First-principles data

gas-phase reaction MgCl(NH2) → MgCl + NH2 / PBE0-D3(BJ) / d_reactant(Mg-N), leaving ligand: 1.874 angstrom / overall Wiberg-Mayer bond order between the leaving ligand and the rest of the complex: 0.44 / relaxed force constant of the bond that breaks: 288 N/m / sum of Bader atomic charges over the leaving ligand in the reactant: -0.84 e / bond snapping energy (electronic, unrelaxed fragments): 338 kJ mol⁻¹
gas-phase reaction MgCl(NiPr2) → MgCl + NiPr2 / PBE0-D3(BJ) / d_reactant(Mg-N), leaving ligand: 1.897 angstrom / overall Wiberg-Mayer bond order between the leaving ligand and the rest of the complex: 0.40 / relaxed force constant of the bond that breaks: 264 N/m / sum of Bader atomic charges over the leaving ligand in the reactant: -0.82 e / bond snapping energy (electronic, unrelaxed fragments): 297 kJ mol⁻¹
gas-phase reaction MgCp(NH2) → MgCp + NH2 / PBE0-D3(BJ) / d_reactant(Mg-N), leaving ligand: 1.889 angstrom / overall Wiberg-Mayer bond order between the leaving ligand and the rest of the complex: 0.47 / relaxed force constant of the bond that breaks: 269 N/m / sum of Bader atomic charges over the leaving ligand in the reactant: -0.85 e / bond snapping energy (electronic, unrelaxed fragments): 343 kJ mol⁻¹
gas-phase reaction Mg(NHMe)2 → Mg(NHMe) + NHMe / PBE0-D3(BJ) / d_reactant(Mg-N), leaving ligand: 1.890 angstrom / overall Wiberg-Mayer bond order between the leaving ligand and the rest of the complex: 0.42 / relaxed force constant of the bond that breaks: 271 N/m / sum of Bader atomic charges over the leaving ligand in the reactant: -0.84 e / bond snapping energy (electronic, unrelaxed fragments): 299 kJ mol⁻¹